## the Σ33 (714)[11-2] symmetric tilt grain boundary in bcc W
r²SCAN results
smallest distance between two W atoms: 2.46 Å